* Al4As3Sb (space group Pmm2, orthorhombic), pressure: 4.5 GPa: GGA-PBEsol volume 23.0 Å³/atom
* CsMgBeI5 (space group P1, triclinic): MS2 calculated smallest direct gap 4.508 eV
* MgNi2Si2 (space group I4/mmm, tetragonal): HSE calculated band gap 0.00 eV
* MgScPt (space group Cmcm, orthorhombic): MACE-MPA-0 (machine-learned potential) lowest optical phonon at the zone centre (negative if imaginary) 67.06 cm⁻¹
* CoPt8 (space group I4/mmm, tetragonal): HSE03 volume 15.0 Å³/atom
* BaCaScTaO6 (space group F-43m, cubic): r2SCAN+D3(BJ)-ATM mean electronic relative permittivity 4.434, long-wavelength refractive index (mean over directions) 2.106, birefringence (extraordinary less ordinary index) 0.000
* Rb2TlPO4 (space group I-42m, tetragonal): HSEsol mean electron effective mass 1.72 m_e
* HgMoO4 (space group C2/c), -1.2% biaxial strain in the (100) plane: DD-RSH-CAM calculated band gap 4.43 eV
* InGaPAs (space group R3m, rhombohedral), (0001) biaxial strain, ε = -3%: CHGNet 0.3.0 (machine-learned potential) (remark: without LO-TO splitting) highest zone-center phonon frequency 251 cm-1
* ZnZr3 (space group Pmm2): r²SCAN volume 21.0 Å³/atom
* Mg6TiO8 (space group Fm-3m, cubic), +0.75% [001] uniaxial strain: HSE calculated smallest direct gap 5.585 eV, energy relative to the unstrained cell 0.351 meV/atom, uniaxial stress, positive in tension 1.497 GPa
* Au5Ni (space group P4/mmm, tetragonal), fixed Pt5Ni cell: GGA-PBEsol calculated band gap 0.00 eV
* CdZn3S4 (space group Amm2, orthorhombic), (001) biaxial strain, ε = -1.6%: DFT-LDA energy relative to the unstrained cell 2.964 meV/atom, mean in-plane stress, positive in tension -1.409 GPa
* Ba2HfZrO6 (space group Fm-3m, cubic): GGA-PBEsol lowest optical phonon at the zone centre (negative if imaginary) -26.36 cm⁻¹
* CsBrF2 (space group R-3m, rhombohedral), (0001) biaxial strain, ε = +0.75%: vdW-DF-C09 volume 22.6 Å³/atom
* BaHfTe3 (space group R-3c, rhombohedral): r²SCAN formation energy -1.34 eV/atom
* SnPtS2Te2 (space group P3m1, trigonal), (0001) biaxial strain, ε = +1%: r2SCAN+D3(BJ) strain normal to the (0001) plane -1.730 %
* Y3Ga (space group Pm-3m, cubic): GGA-PBEsol phonon-limited resistivity at 300 K 70.5 μΩ cm
* Ac2Lu2Te5S (space group Cm, monoclinic), (010) biaxial strain, ε = -2.4%: BEEF-vdW (remark: without LO-TO splitting) highest zone-center phonon frequency 204 cm-1
* AlSeCl7 (space group P1, triclinic), pressure: 4 GPa: r2SCAN+D3(BJ) lattice constant a 5.935 Å, lattice constant b 7.727 Å, lattice constant c 9.114 Å, density 2.906 g/cm³, mean distance to the nearest neighbour 2.135 Å, shortest distance from Se to its first shell of neighbours 2.147 Å
* seleninyl difluoride (space group P21/m, monoclinic): vdW-DF3-opt1 calculated smallest direct gap 3.824 eV
* lanthanum lutetium oxide (space group Pnma, orthorhombic), -1% [100] uniaxial strain: HSEsol calculated band gap 6.24 eV; vs expt.: unstrained LaLuO3 (perovskite, Pnma): optical gap = 5.6 eV
* SrPdSb (space group Cmcm, orthorhombic): r²SCAN volume 27.5 Å³/atom
* Ba3S2Te (space group P-3m1, trigonal): AM05 bulk modulus 38 GPa